Calculated properties

Calculations on tetragonal ZrSi3O8 [P-4m2] with DFT (PBE) yield a theoretical minimum direct band gap of 3.545 eV. Calculations on tetragonal RbKCl2 [P4/mmm] with PW91 yield a theoretical minimum direct band gap of 5.004 eV. With DFT (PBE), we obtain for trigonal HfTi2Si3C6 [P31m] a theoretical minimum direct band gap of 1.151 eV. Calculations on zinc-blende BeSe with GW (G0W0@PBEsol) yield a theoretical minimum direct band gap of 5.731 eV. In the lab, BeSe (F-43m) shows a smallest direct gap of 5.5 eV (zincblende, direct gap at zone centre). With GW (G0W0@PBE), we obtain for B1 NaF (+1.5% biaxial strain in the (111) plane) a theoretical minimum direct band gap of 10.45 eV. In the lab, unstrained NaF (Fm-3m) shows a band gap of 11.0 eV. With PBE0@PBE, we obtain for Li2TaNbO6 [R-3] a theoretical minimum direct band gap of 5.500 eV. With DFT (PBEsol), we obtain for trigonal BaSr2Zr3O9 [P-3m1] a theoretical minimum direct band gap of 3.478 eV. Calculations on a nanosheet of Ge2SSe (+4% uniaxial strain along a shortest lattice vector, other dimensions held) with HSE06 hybrid DFT yield a theoretical minimum direct band gap of 1.652 eV.